Simulation summary

monoclinic CaP3(110) surface in No. 12 (10.6 Å thick) was studied in HSE12s, where its work function equals 4.17 eV.
Within DFT (PBEsol), monoclinic RhTi2S4(001) surface in No. 12 (10.4 Å thick) is found to have a work function of 5.06 eV.
Within DFT (PBEsol), monoclinic PtFe(100) surface in No. 12 (8.6 Å thick) is found to have a work function of 5.17 eV.
The (100) surface of SrGaSb in Pnma (12.1 Å film) was studied in DFT (PBEsol), where its work function equals 3.99 eV.
Within r2SCAN meta-GGA, cubic Al12Ni(001) surface in No. 204 (3.7 Å thick) is found to have a work function of 4.04 eV.
monoclinic Ti2NbHfC4(010) surface in No. 8 (4.7 Å thick) was studied in DFT (PBEsol), where its work function equals 3.93 eV.
Within HISS, a (110) film of MgTaPt2 (about 12 Å thick, with Cd for the outermost Mg) is found to have a work function of 4.72 eV.
Within r2SCAN+SOC, the (100) surface of HfZrMo in I4mm (5.0 Å film) is found to have a work function of 3.44 eV.